formula, space group, case, theory, remark, EA [eV], measured
alpha-yttrium sulfofluoride, -, "(100) surface plane, 9.3 Å film", r2SCAN+D3(BJ)+SOC, -, 3.30, -
FeAsSe, P2_1/c, "(100) surface plane, 10.7 Å film", EV93, -, 4.26, -
CdZn2Se3, -, "neutral Zn_Cd in a sheet, 36-atom cell", HSEsol, -, 3.60, -
AgAlS2 (silver thioaluminate), Pna2_1, "(010) surface plane, 11.8 Å film", HISS, -, 3.44, -
FeMoO4Cl, P4/nmm, "sheet, 2 layers", rev-vdW-DF2, not the ground state, 7.09, -
CaZnO2, Pnma, "(001) surface plane, 10.7 Å film", r²SCAN, -, 3.79, -
RbLiPbCl6, P312, "(11-20) surface plane, 13.2 Å film", GGA-PBEsol, -, 6.33, -
Pt2S3Se, -, free-standing 2D crystal, r²SCAN, -, 4.55, -
BaAgBi, P-6m2, "(11-20) surface plane, 9.7 Å film", r2SCAN+SOC, -, 2.94, -
NiPbF6, R-3, "(10-10) surface plane, 6.0 Å film", r2SCAN+rVV10, -, 6.85, -
CdS (cadmium monosulfide), R3m, "(11-20) surface plane, 6.2 Å film", GGA-PBEsol, -, 4.08, CdS (P63mc): electron affinity 4.5 eV
antifluorite dilithium oxide, -, "(311) surface plane, 18.0 Å film", GGA-PBEsol, -, 1.45, -
half-Heusler ZrPdGe, -, "(110) surface plane, 4.3 Å film", GGA-PBEsol, -, 3.85, -
SrRuFeO6, P312, "(11-20) surface plane, 10.1 Å film", r2SCAN+rVV10, -, 5.59, -
Hg3SeTe2, Imm2, "(010) surface, 13.6 Å film", vdW-DF2, -, 5.11, -
Cd5SeTe4, Imm2, "(010) surface, 11.3 Å film", PBEsol+D3, -, 3.98, -
Mg3Hf2TiN6, -, "(100) slab, about 13 Å thick (on the ordered crystal's own axes), with Ca for the outermost Mg", HSE, -, 1.41, -
GeBi2Se4, R-3m, "sheet, 2 layers", r2SCAN+rVV10, -, 4.86, -
Li2YO6I, R-3, "(11-20) surface plane, 10.3 Å film", DFT-LDA, -, 5.33, -
In2PBi, I-42d, "(110) surface plane, 8.9 Å film", WC, -, 3.94, -
TlIO4 (thallium metaperiodate), I4_1/a, "(100) surface plane, 8.8 Å film", HSE, -, 4.33, -
TlGeI3, Pnma, "(010) surface plane, 8.6 Å film", GGA-PBEsol, -, 3.44, -
ZrSnO4, I-4m2, "(100) surface plane, 4.0 Å film", HSE, -, 4.27, -
Hf2N2Se, Immm, "(100) surface, 12.4 Å film", r²SCAN, -, 3.14, -